Computed values

tetragonal Al5 Fe1 Ir4 (space group No. 123) by r2SCAN (remark: metallic, and in good metals electrons carry most of the heat) -> bulk-to-shear modulus ratio 1.65, compressional wave velocity 5.98 km s⁻¹, transverse elastic wave velocity v_t 3.46 km s⁻¹, mean sound speed 3.84 km s⁻¹, Debye temperature 487 K, minimal lattice thermal conductivity (k_min) 1.3 W m-1 K-1
tetragonal Pd1 Rh2 Y2 (space group No. 127) by r2SCAN -> cell volume per atom 19.6 Å³/atom